{"compound": "Ni2PdP", "space_group": "Cmcm", "system": "(001) surface, slab thickness = 9.7 Å", "method": "MACE-MPA-0 (machine-learned potential)", "surface energy [J/m^2]": 1.83}
{"compound": "AlWNbTi", "space_group": "F-43m", "system": "(110) surface, slab thickness = 11.2 Å", "method": "LDA", "remark": "doubtful: it includes the strain energy of another functional's geometry", "surface energy [J/m^2]": 2.57}
{"compound": "GaInPd2Ca", "space_group": "P4/nmm", "method": "HSEsol", "electronic density of states near the Fermi level (within about 0.2 eV) [states/eV per atom]": 0.404}
{"compound": "Hg7STe6", "space_group": "I-4m2", "system": "Al substituting for Hg (site 4 of 4), 1 in 14", "method": "LDA", "computed E_gap (HOMO-LUMO) [eV]": 0.000}
{"compound": "GaCu4Pd7", "space_group": "P-3m1", "system": "Pt at the Pd position (Pt_Pd) (next to 6 Cu and 8 Pd), 1 of 21 replaced", "method": "PBEsol", "remark": "doubtful: the average over energy may be far from the value at the Fermi level itself, and can even change the other way", "electronic density of states near the Fermi level (within about 0.4 eV) [states/eV per atom]": 0.695}
{"compound": "TiRuCoAl", "space_group": "F-43m", "system": "(110) surface, 6.3 Å film", "method": "r2SCAN", "mean nearest-neighbour distance [Å]": 2.482, "geometric slab thickness excluding atomic radii [Å]": 4.362, "minimum atomic pair distance r_min [Å]": 2.409}
{"compound": "In2Zn2MgO6", "space_group": "Cm", "method": "PBEsol", "hole effective mass (harmonic mean over directions) [m_e]": 0.683}
{"compound": "LaPd2GeSb", "space_group": "P4/nmm", "method": "LDA", "remark": "doubtful: it includes the strain energy of another functional's geometry", "ΔEf [eV per atom]": -0.93}
{"compound": "AlIn2Te4", "space_group": "I-42m", "system": "(101) surface, slab thickness = 11.3 Å", "method": "TM", "WF [eV]": 4.57}
{"compound": "WCrInScO8", "space_group": "P3m1", "method": "SevenNet-l3i5 (machine-learned potential)", "atomic volume [Å³/atom]": 18.3}
{"compound": "SnZnGe2O6", "space_group": "C2/c", "system": "(001) surface, 10.6 Å film", "method": "PBEsol", "electron affinity χ [eV]": 3.46}
{"compound": "Ti3Rh4Au", "space_group": "R-3m", "system": "(10-10) surface, 5.0 Å film", "method": "PBEsol", "surface energy [J/m^2]": 2.13}
{"compound": "TaOI2", "space_group": "C2/m", "system": "sheet, 1 layer", "method": "r2SCAN+D3(BJ)", "remark": "doubtful", "hole effective mass (harmonic mean over directions) [m_e]": 1.339}
{"compound": "SiGe3S4Se4", "space_group": "P1", "method": "rev-vdW-DF2", "effective mass of electrons [m_e]": 0.84}
{"compound": "ZrFe4SiGe", "space_group": "Cmmm", "method": "HISS", "computed Eg [eV]": 0.00}
{"compound": "Sn2Al3ZnCa3", "space_group": "P-62m", "system": "(10-10) surface, slab thickness = 6.3 Å", "method": "r2SCAN", "surface energy [J/m^2]": 0.87}
{"compound": "Fe2CaSiP", "space_group": "I4mm", "system": "(100) surface, slab thickness = 3.9 Å", "method": "LDA+SOC", "total magnetic moment per atom [μB/atom]": 0.54}
{"compound": "germanium diarsenide (GeAs2)", "space_group": "Pbam", "system": "ultrathin sheet, thickness 1 layer", "method": "PET-OMat-S+D3(BJ) (machine-learned potential)", "cleavage energy [J/m^2]": 0.44}
{"compound": "GaCu2La2", "space_group": "C2/m", "system": "neutral La-site vacancy (V_La), 35-site supercell", "method": "r2SCAN", "avg. 1NN radial relaxation around the defect (+ outward, − inward) [Å]": -0.081, "largest displacement of a host atom [Å]": 0.453}
{"compound": "GaZnNi", "space_group": "P42/mmc", "method": "HSE06", "bulk modulus [GPa]": 112}
{"compound": "Al3Ga2IrSc3", "system": "(10-10)-oriented film, thickness: approx. 12 Å, indexing: ordered cell, substitution: In for outermost Ga", "method": "PBEsol", "mean nearest-neighbour distance [Å]": 2.640, "out-of-plane distance between the outermost atoms [Å]": 10.54, "substituent–host NN distance in the slab [Å]": 2.733}
{"compound": "Al3BP4", "space_group": "Cm", "method": "GW (G0W0 from r2SCAN)", "computed Eg [eV]": 2.08}
{"compound": "CsIrS2", "space_group": "P63/mmc", "system": "(11-20) surface, 9.4 Å film", "method": "r2SCAN", "ionization potential [eV]": 2.91}
{"compound": "In3Ir2TiZr2", "space_group": "Amm2", "system": "(010) surface, slab thickness = 6.4 Å", "method": "r2SCAN+SOC", "remark": "doubtful: it includes the strain energy of another functional's geometry", "surface energy [J/m^2]": 1.94}
{"compound": "MoV5", "space_group": "C2/m", "system": "(100) surface, slab thickness = 11.0 Å", "method": "optB88-vdW", "WF [eV]": 3.96}
{"compound": "BiSb3Te6", "space_group": "P21/m", "system": "(010) surface, 4.3 Å film", "method": "HISS", "remark": "doubtful: it includes the strain energy of another functional's geometry", "surface energy [J/m^2]": 0.11}
{"compound": "Al2Co3Ti2", "space_group": "R3m", "system": "(11-20) surface, slab thickness = 4.1 Å", "method": "PBEsol+DMFT", "maximum long-time d-shell magnetic moment in the paramagnetic phase [μB]": 1.047, "largest instantaneous d-shell magnetic moment [μB]": 1.693, "mass enhancement m*/m": 2.497}
{"compound": "TiCrAgS4", "space_group": "P2/m", "system": "Mg at the Ag position (Mg_Ag) (site 1 of 2), 1 of 4 replaced", "method": "r2SCAN", "remark": "doubtful: it includes the strain energy of another functional's geometry", "energy of substitution [eV]": -2.50}
{"compound": "Zn3Cd5S8", "space_group": "P3m1", "system": "neutral Zn-site vacancy (V_Zn) (site 2 of 3), 48-site supercell", "method": "r2SCAN", "avg. 1NN radial relaxation around the defect (+ outward, − inward) [Å]": 0.121, "largest displacement of a host atom [Å]": 0.187}
{"compound": "Al2PtCa", "space_group": "R3m", "system": "(11-20) surface, slab thickness = 10.8 Å", "method": "r2SCAN", "mean nearest-neighbour distance [Å]": 2.602, "geometric slab thickness excluding atomic radii [Å]": 9.052, "minimum atomic pair distance r_min [Å]": 2.453}
{"compound": "AuCaAs", "space_group": "P-6m2", "system": "(11-20) surface, slab thickness = 15.2 Å", "method": "BEEF-vdW", "WF [eV]": 4.06}
{"compound": "AlGa2AsSe3", "space_group": "Cm", "system": "(010) surface, slab thickness = 9.7 Å", "method": "WC", "remark": "doubtful: the cell's symmetry or starting geometry may have kept it from a lower structure", "computed minimum vertical band gap [eV]": 1.111}